{"compound": "ScZn4Al", "space_group": "F-43m", "method": "SCAN", "mean density of states in a window of roughly ±0.2 eV centred on E_F [states/eV per atom]": 0.461}
{"compound": "intermetallic CaAlIn", "space_group": "I4/mmm, tetragonal", "method": "HSE06 hybrid DFT", "mean density of states in a window of roughly ±0.2 eV centred on E_F [states/eV per atom]": 0.457}
{"compound": "PtS₃TeV", "space_group": "P3m1, trigonal", "method": "HSE06 hybrid DFT", "mean density of states in a window of roughly ±0.2 eV centred on E_F [states/eV per atom]": 0.152, "electron spin polarization in an energy window around E_F [%]": 49.47, "largest local spin magnetic moment μ_spin [μ_B]": 1.657}
{"compound": "TaSnSe2", "space_group": "P-6m2", "system": "-2.25% uniaxial strain along [1-100], other dimensions held", "method": "v2-sregTM", "mean density of states in a window of roughly ±0.2 eV centred on E_F [states/eV per atom]": 0.392, "⟨v_F⟩ [10⁵ m/s]": 5.288}
{"compound": "copper vanadium sulfide (Cu₂VS₄)", "space_group": "P-42m, tetragonal", "method": "r²SCAN+rVV10", "mean density of states in a window of roughly ±0.2 eV centred on E_F [states/eV per atom]": 0.769}
{"compound": "ordered Sn₀.₃₇₅Si₀.₁₂₅Ge₀.₅", "space_group": "Amm2, orthorhombic", "method": "r²SCAN-L", "mean density of states in a window of roughly ±0.2 eV centred on E_F [states/eV per atom]": 0.056}
{"compound": "hexagonal palladium silicide", "method": "DFT-LDA", "mean density of states in a window of roughly ±0.2 eV centred on E_F [states/eV per atom]": 0.212}
{"compound": "indium lead telluride (InPbTe)", "space_group": "R-3m, rhombohedral", "system": "on the lattice of InGeTe", "method": "r²SCAN+rVV10", "mean density of states in a window of roughly ±0.2 eV centred on E_F [states/eV per atom]": 0.177}
{"compound": "intermetallic Nb₅Cr", "space_group": "Cmmm, orthorhombic", "method": "LDA (VWN)", "remark": "doubtful: the average over energy may be far from the value at the Fermi level itself, and can even change the other way", "mean density of states in a window of roughly ±0.2 eV centred on E_F [states/eV per atom]": 1.268}
{"compound": "titanium sulfide (Ti₂S)", "space_group": "P-3m1, trigonal", "system": "on the lattice of Zr2S", "method": "r²SCAN-L", "mean density of states in a window of roughly ±0.2 eV centred on E_F [states/eV per atom]": 0.652}
{"compound": "intermetallic Hf₂V₃Co", "space_group": "R-3m, rhombohedral", "system": "-1% uniaxial strain along [11-20]", "method": "HSEsol", "mean density of states in a window of roughly ±0.2 eV centred on E_F [states/eV per atom]": 0.303, "energy relative to the unstrained structure [meV per atom]": 0.835, "stress along the uniaxial loading direction (positive for tension) [GPa]": -1.623}
{"compound": "barium palladium antimonide (BaPdSb)", "space_group": "P-6m2, hexagonal", "method": "r2SCAN meta-GGA", "mean density of states in a window of roughly ±0.2 eV centred on E_F [states/eV per atom]": 0.627, "⟨v_F⟩ [10⁵ m/s]": 4.684, "ħω_p (directional average) [eV]": 4.156, "basal-plane Drude plasma energy ħω_p [eV]": 4.984, "ω_p ∥ c [eV]": 1.468, "(ρλ)_avg over directions [10⁻¹⁶ Ω m²]": 19.23}
{"compound": "NiAsS (nickel sulfarsenide)", "space_group": "Pmn2₁, orthorhombic", "method": "BEEF-vdW", "mean density of states in a window of roughly ±0.2 eV centred on E_F [states/eV per atom]": 0.619}
{"compound": "intermetallic YRh₃Al₂", "space_group": "P6/mmm, hexagonal", "method": "optB88-vdW", "mean density of states in a window of roughly ±0.2 eV centred on E_F [states/eV per atom]": 0.554}
{"compound": "intermetallic Ti₃Zn", "space_group": "I4/mmm, tetragonal", "method": "MS2", "mean density of states in a window of roughly ±0.2 eV centred on E_F [states/eV per atom]": 1.006, "⟨v_F⟩ [10⁵ m/s]": 2.023}
{"compound": "Ge₂NiPdSi₂", "space_group": "R-3m, rhombohedral", "method": "DFT (PBEsol)", "mean density of states in a window of roughly ±0.2 eV centred on E_F [states/eV per atom]": 0.352, "shear modulus (VRH average) [GPa]": 24.36, "Hill Young's modulus E_H [GPa]": 68.89, "C11 [GPa]": 170.7, "C12 [GPa]": 117.4, "C13 [GPa]": 112.2}